DFT results

orthorhombic H4CrO2I2 [Pmna], external pressure of 2.5 GPa
functional: rev-vdW-DF2
largest on-site spin moment: 3.593 μB
median of the optical transition energies: 4.547 eV

rhombohedral Hf6NO [R-3]
functional: HSE
density of electronic states g(E) within roughly 0.2 eV on either side of the Fermi level: 0.289 states/eV per atom

rhombohedral Zr3Si4C7 [R3m]
functional: GGA-PBEsol
formation energy per atom: -0.03 eV/atom

triclinic ordered Hf0.5Ti0.5Se2 [P-1]
functional: BEEF-vdW
density of electronic states g(E) within roughly 0.4 eV on either side of the Fermi level: 0.270 states/eV per atom